r2SCAN gives S at the Σ7 (321)[-111] symmetric tilt grain boundary in bcc Mo (most stable interstitial site, one solute atom per 0.93 nm²) (remark: this method missed its lab check) an E_seg relative to a substitutional site in bulk Mo (negative if bound) of -2.47 eV.